polar o-Hf0.5Zr0.5O2 co-doped with cation-site Nb (12.5%) and anion-site N (6.25%), zero stress, one Hf14Zr14Nb4O60N4 special quasirandom structure (SQS) by r²SCAN+rVV10 -> effective coordination number of O 3.4, average length of bonds to O 2.130 angstrom, effective coordination number of N 3.6, average length of bonds to N 2.094 angstrom
antipolar o-ZrO2 (Pbca) containing 3.12% La and 3.12% Al on a cation basis plus compensating V_O on 1.56% of the O sublattice, zero stress, one Zr30LaAlO63 special quasirandom structure (SQS) by r²SCAN+rVV10 -> effective coordination number of O 3.3, average length of bonds to O 2.138 angstrom
polar orthorhombic (Pca21) Hf0.5Zr0.5O2 with Er on 18.8% of the cation sites and compensating vacancies on 4.69% of the O sites, zero stress, one Hf13Zr13Er6O61 special quasirandom structure (SQS) by r²SCAN+rVV10 (remark: the polar phase is strongly distorted; a more distorted form of the stress-free polar phase is lower) -> effective coordination number of O 3.4, average length of bonds to O 2.150 angstrom
layered hexagonal Zn0.67Mg0.33O, held flat, with Y substituted on 4.17% of cation sites and 2.08% of cation sites left vacant for charge compensation, zero stress, one Zn29Mg16Y2O48 special quasirandom structure (SQS) by r²SCAN+rVV10 -> effective coordination number of O 4.5, average length of bonds to O 2.039 angstrom
lutetium-doped tetragonal Hf0.5Zr0.5O2 (space group P42/nmc) with Lu on 6.25% of its cation sites and compensating vacancies on 1.56% of its O sites, film constrained in plane to the (001) net of the polar phase, biaxially strained by +2%, own lowest-energy orientation, alloy modeled by one Hf15Zr15Lu2O63 SQS by r²SCAN+rVV10 (remark: the tetragonal cell is distorted, and is tetragonal only on average) -> effective coordination number of O 3.3, average length of bonds to O 2.129 angstrom
antipolar Pbca phase of ZrO2 with Gd and Ta substituted on 6.25% and 6.25% of the cation sites, respectively, zero stress, one Zr28Gd2Ta2O64 special quasirandom structure (SQS) by r²SCAN+rVV10 -> effective coordination number of O 3.4, average length of bonds to O 2.145 angstrom
HfO2 in the tetragonal P42/nmc phase with 6.25% yttrium and 6.25% niobium substitution on the cation sublattice, zero stress, one Hf28Y2Nb2O64 special quasirandom structure (SQS) by r²SCAN+rVV10 -> effective coordination number of O 3.2, average length of bonds to O 2.128 angstrom
tetragonal (P42/nmc) HfO2 with La on 6.25% of the cation sites, Y on 6.25% of the cation sites and compensating vacancies on 3.12% of the O sites, stress-free, one quasi-random Hf28La2Y2O62 cell by r²SCAN+rVV10 (remark: the tetragonal cell is distorted, and is tetragonal only on average) -> effective coordination number of O 3.4, average length of bonds to O 2.155 angstrom
P42/nmc tetragonal Hf0.5Zr0.5O2 containing 6.25% germanium on the metal sites, film constrained in plane to the (001) net of the polar phase, biaxially strained by +2%, own lowest-energy orientation, alloy modeled by one Hf15Zr15Ge2O64 SQS by r²SCAN+rVV10 (remark: the tetragonal cell is distorted, and is tetragonal only on average) -> effective coordination number of O 3.0, average length of bonds to O 2.096 angstrom
tin-doped Hf0.5Zr0.5O2, antipolar orthorhombic phase (Pbca), dopant concentration 12.5% of cation sites, zero stress, one Hf14Zr14Sn4O64 special quasirandom structure (SQS) by r²SCAN+rVV10 -> effective coordination number of O 3.5, average length of bonds to O 2.138 angstrom
P42/nmc-phase HfO2 with 6.25% Y and 3.12% Ti cation substitution, compensated by vacancies on 1.56% of the O sites, zero stress, one Hf29Y2TiO63 special quasirandom structure (SQS) by r²SCAN+rVV10 -> effective coordination number of O 3.3, average length of bonds to O 2.136 angstrom
Sc-doped m-Hf0.5Zr0.5O2 (P21/c), 6.25 cat% Sc, with 1.56% compensating O vacancies, film constrained in plane to the (001) net of the polar phase, biaxially strained by +3%, own lowest-energy orientation, alloy modeled by one Hf15Zr15Sc2O63 SQS by r²SCAN+rVV10 -> effective coordination number of O 3.4, average length of bonds to O 2.138 angstrom